Calculated properties

[r2SCAN+rVV10] a shorted capacitor of polar (Pca21) Hf0.5Zr0.5O2 (111) between Al(111) electrodes, 6 cation planes thick, ordered alloy, fcc Al strained to fit the film, abrupt single-domain model, polarization counted from cubic fluorite (remark: not checked against measurements): polarization along the film normal for the mid-film structure at zero electric field, with respect to cubic fluorite = 32.3 μC cm⁻², electric displacement field (D) at the film midplane = 32.5 μC cm⁻², out-of-plane strain at the film center relative to bulk with the same in-plane lattice parameters = 0.0 %, mean bulk cation–anion polar displacement along the out-of-plane direction = 0.17 Å
[HSE06 on r2SCAN geometries] amorphous phase of In-Ga-Zn-O with 2:1:1 cation stoichiometry, Ga atom (bonded to 5 O; 3.74 Å from the defect) at an O vacancy holding one H (charge -1; as H on metal; the missing O was bonded to 2 Ga and 1 Zn; nearest metals Ga at 1.7 Å, Ga at 1.9 Å, Zn at 2.4 Å, Ga at 2.6 Å and Ga at 3.7 Å) (remark: such values missed their lab check; a learned potential made the glass; the structure isn't a minimum in HSE06; metals trap two of the electrons, and in HSE06 such forms are almost never as stable as charge +1): ⁷¹Ga quadrupole coupling C_Q (eQV_zz/h) = 6.5 MHz
[transition-state theory on rev-vdW-DF2//r2SCAN+rVV10] Cu2O(100) surface bearing 5.6 bridging OH groups per nm², representing the native oxide of copper, reaction O-H* + HfCl4 → O-HfCl3* + HCl at a full inhibitor layer of acetylacetone (enol) (bound by Hacac + OH* → C5H7O2* + H2O; 2.8 per nm²), in-plane cell area 1.43 nm², pressure of the gas 10 Pa (remark: not checked against measurements; with estimated vibrations): base-10 logarithm of the per-site net rate in s⁻¹ at 150 °C, assuming no competing reactions = -10.9, base-10 logarithm of the per-site net rate in s⁻¹ at 250 °C, assuming no competing reactions = -9.0, base-10 logarithm of the per-site net rate in s⁻¹ at 350 °C, assuming no competing reactions = -7.6
[HISS] interstitial H in amorphous In-Ga-Zn oxide (In:Ga:Zn = 1:1:2), 162-atom sample no. 5, Fermi level at the conduction band minimum, against ½H2 (remark: a learned potential made the glass; not checked against measurements): defect formation energy at the lowest-energy site, q = +1 = -0.63 eV, energy of formation at the most favourable site (charge -1, only the hydride included at -1) = 0.44 eV
[ωB97M-V//r2SCAN+rVV10] amorphous SiO2 with 4.1 OH/nm², reaction C8H11O2Si* + H2 → C8H12O2Si + H* at a full inhibitor layer of trimethoxy(phenyl)silane (bound by SiPh(OMe)3 + H* → SiC8H11O2* + CH4O; 2.1 per nm²), 1.45 nm² supercell (remark: r2SCAN+rVV10 missed its lab check on layers' densities and losses; one patch of a glass that a learned potential made; the slab has a lower form): reaction barrier from the adsorbed state = 2.73 eV, ΔE‡ relative to the separated reactants = 2.68 eV, ΔEr for forming the adsorbed products from the non-interacting reactants = 1.16 eV, overall reaction energy, separated reactants to separated products = 2.01 eV, energy of desorption of the volatile product = 0.85 eV
[r2SCAN+rVV10] aniline adsorbed on hydroxylated β-Ga2O3(010), with 5.8 terminal OH and 5.8 bridging OH per nm², intact molecule, surface coverage 0.73 nm^-2 (remark: not checked against measurements): adsorbate binding energy Eb (more negative = stronger binding) = -1.23 eV
[scalar-relativistic ωB97M-V] N + Ba system (two neutral atoms in free space), lowest state found, head-on (180° c.m. scattering), c.m. energies (remark: not checked against measurements): classical turning point at 1000 eV = 0.460 Å, classical turning point at 3000 eV = 0.2963 Å
[RPBE//r2SCAN+rVV10] bare Cu(111), reaction BuCHCH2 → C6H11* + H* (by C-H scission; BuCHCH2 = 1-hexene), 0.88 nm² cell (remark: r2SCAN+rVV10 missed its lab check on barriers): reaction barrier from the adsorbed state = 1.15 eV, ΔE‡ relative to the separated reactants = 1.80 eV